r²SCAN+SOC predicts that AgHg2InSe3S (#8) has an average volume per atom of 27.7 Å3/atom.
HSE06 predicts that YN (#194) has a computed bandgap of 1.68 eV. When YN (Fm-3m) is measured, the band gap is 1.5 eV.
LDA predicts that fluorite-type AuIn2 has an electronic density of states near the Fermi level (within about 0.2 eV) of 0.335 states/eV per atom and a Fermi-surface average of vF of 11.70 10⁵ m/s.
PBEsol predicts that PbAg2S2 (P-3m1) has a computed bandgap of 0.16 eV.